First-principles data

Q: What does r²SCAN give for the (0001) surface of C40 Si$_{2}$Ta?
A: The vacuum work function is 4.2 eV.
As measured, Si2Ta (P6222) has a work function of 4.71 eV (298 K).